Computed values

Calculations on a two-atom system of uncharged Si and Sb in free space (lowest electronic state found, relative to the separate atoms) with scalar-relativistic r2SCAN (remark: not checked against measurements) yield an interaction energy ΔE_int at 0.7 Å of 484.0 eV, an interaction energy ΔE_int at 0.8 Å of 294.2 eV, an interaction energy ΔE_int at 0.9 Å of 182.1 eV, an interaction energy ΔE_int at 1 Å of 116.4 eV, an interaction energy ΔE_int at 1.1 Å of 76.58 eV and an interaction energy ΔE_int at 1.2 Å of 51.22 eV. Calculations on a 2-atom Ru cluster on TiN(111), with a full layer of O in the places of the next N, and H on one O in three with r2SCAN+rVV10 (remark: an idealized termination; this method missed its lab check; reactions weren't searched for, so a lower one may exist) yield a ΔE (surface-bond-breaking vs lowest-energy intact configuration) of -2.12 eV.